r²SCAN molecular dynamics run on clean Ag(111), recoil ejection of Ag from the surface, outward impulse perpendicular to the surface on the uppermost Ag atom with 9 Ag–Ag bonds to the slab, recoil energy 3.86 eV, 0 K cell of area 0.86 nm², single simulation finished: spin moment inside the atomic spheres of the silver at 21.95 fs = 0.00 Bohr magnetons, spin moment inside the atomic spheres of the silver at 39.99 fs = 0.00 Bohr magnetons, spin moment inside the atomic spheres of the silver at 63.16 fs = 0.00 Bohr magnetons, spin moment inside the atomic spheres of the silver at 89.05 fs = 0.00 Bohr magnetons, spin moment inside the atomic spheres of the silver at 113.88 fs = 0.00 Bohr magnetons, spin moment inside the atomic spheres of the silver at 148.77 fs = 0.00 Bohr magnetons